Computed values

crystal	symmetry	theory	elastic constant C13 [GPa]	elastic constant C33 [GPa]	elastic constant C44 [GPa]	Poisson's ratio (Voigt–Reuss–Hill average)	longitudinal sound velocity vl (polycrystalline) [km/s]	speed of sound (shear waves, polycrystal) [km/s]
VMnAl	I4mm	HISS	112.8	306.2	153.8	0.213	8.068	4.872